Calculated properties

With linear response in r2SCAN, we obtain for Sc3AgS (Pnma) a total EPC strength of 0.32.
With r²SCAN, we obtain for Ho2Co12Si7 (P-6) (remark: 4f moments left out) a largest site-resolved magnetic moment of 1.19 μB, a magnetic polarization J of 0.00 T, an abs((N_↑ − N_↓)/(N_↑ + N_↓)) at EF of 0.00 % and an energy of the lowest non-ferromagnetic order relative to the ferromagnetic state of -6 meV per magnetic atom.